Simulation summary

Compound, Space group, System, Functional, Remark, Result
amorphous Al₀.₉Zn₀.₁O₁.₄₅/4H-SiC interface, -, -, r2SCAN meta-GGA, a learned potential made the glass, insulator density 3.270 g/cm³; insulator's optical permittivity 2.810
rhombohedral BTO, -, Co substituting for Ba, r2SCAN with HSE06 band edges, this method failed its lab check on such levels, transition level above valence band (+2/+1) 1.56 eV
C15 ThOs₂, -, -, r2SCAN meta-GGA, -, lowest plasmon 9.73 eV
monoclinic SrLaMgTaO₆, Pc, W substituting for Ta, r2SCAN with HSE06 band edges, -, zero phonon line (hole capture at charge 0) 4.16 eV; relaxation energy (hole capture at charge 0) 1.01 eV; mean phonon energy (hole capture at charge 0) 73 meV; lower bound on the Huang Rhys factor (hole capture at charge 0) 13.9; classical barrier to nonradiative capture (hole capture at charge 0) 2.45 eV; emission peak if radiative (hole capture at charge 0) 3.15 eV
Y3NiIr, C2/m, -, r2SCAN meta-GGA, -, field gradient Vzz (Ir) 18.4 ×10²¹ V/m²; field gradient's asymmetry (Ir) 0.48
orthorhombic Au₂(SeO₃)₂(SeO₄), Cmc2₁, "interstitial Cu, atomic chemical potentials pinned by the products of host decomposition", r2SCAN+rVV10 with HSE06 band edges, further charges may be stable, formation energy with Fermi level at valence band top (charge +1) -0.14 eV
Al(111) on Mo2C(101) (ζ-Fe2N structure), -, -, r2SCAN+rVV10, this method failed its lab check, work of separation 3.27 J/m²; work of adhesion (at most twice the metal's surface energy) 2.06 J/m²; contact angle 0 degrees
Sr2IrAu3Sn4, P-4m2, -, r2SCAN meta-GGA, -, field gradient Vzz (Ir) -3.15 ×10²¹ V/m²; field gradient's asymmetry (Ir) 0.00
hexagonal Cs₆YS₄, P6₃mc, -, r2SCAN+rVV10, -, net magnetic moment 0.0 μB/atom
LaPtGaAl2, I4mm, -, r2SCAN meta-GGA, -, field gradient Vzz (Pt) -3.68 ×10²¹ V/m²; field gradient's asymmetry (Pt) 0.00
tetragonal Zr₂MnIr₃Si₄, P4̄m2, -, r2SCAN with spin–orbit coupling, -, "orbital moments (spins along c, Mn) 0.051 μB; orbital moments (spins along a, Zr) 0.005 μB"
tetragonal Sr₃AlHO₄, I4/mcm, electrons as charge carriers, HSE06 with spin–orbit coupling, -, Seebeck coefficient at 900 K (doping 1e+18 per cm³) -798 μV/K; Seebeck coefficient at 900 K (doping 1e+19 per cm³) -599 μV/K; Seebeck coefficient at 900 K (doping 1e+20 per cm³) -401 μV/K; Seebeck coefficient at 900 K (doping 1e+21 per cm³) -203 μV/K
trigonal SrCrTeO₆, P312, -, r2SCAN meta-GGA, -, rms displacement along one axis at 298 K (Sr) 0.090 Å; rms displacement along one axis at 298 K (Cr) 0.072 Å; rms displacement along one axis at 298 K (Te) 0.068 Å; rms displacement along one axis at 298 K (O) 0.090 Å
monoclinic CuAgAu, P2₁/m, -, r2SCAN meta-GGA, -, field gradient Vzz (Au) -13.8 ×10²¹ V/m²; field gradient's asymmetry (Au) 0.02; quadrupole coupling size (Au) 183 MHz; highest NQR line (Au) 91.3 MHz
vertical GeI₂/PdS₂ heterostructure of monolayers, -, -, r2SCAN+rVV10 with HSE06 band edges, this method failed a lab check: barrier for holes, hole barrier from the lower sheet into the upper 0.102 eV
amorphous Zr₃₃.₃₃O₆₆.₆₇, -, "Co substituting for Zr, site-averaged", HSE06 hybrid DFT, this method missed its lab check; a learned potential made the glass; only 1 of 6 sites gave a value, vertical level above valence band (charge 0 to +1) -0.23 eV; vertical level below conduction band (charge 0 to +1) 5.38 eV